First-principles data

Task: estimate the harmonic transition-state theory on RPBE//rev-vdW-DF2 result for Ti(HF)(NH)F(ads) → Ti(NH)F(ads) + HF(ads) on mixed-terminated (N/Ti) TiN(100) (remark: freeing the products takes more than this barrier; a reactant or product has no intact minimum).
Answer: log10 k_fwd (s⁻¹) at 200 °C 11.8, log10 k_fwd (s⁻¹) at 300 °C 12.0 and log10 k_fwd (s⁻¹) at 400 °C 12.2

Q: What does r2SCAN with spin–orbit coupling give for O₆Re₂Sb (C2/c, #15) (r2SCAN-relaxed structure, b < c < a)?
A: The Fermi velocity averaged over the Fermi surface is 3.23 ×10⁵ m/s.